Calculated properties

At the LDA level, a slab model of the (100) surface of HfZrMo (thickness ≈ 8 Å, Ti substituted for the outermost Zr) shows a mean density of states in a window of roughly ±0.2 eV centred on EF of 1.357 states/eV per atom.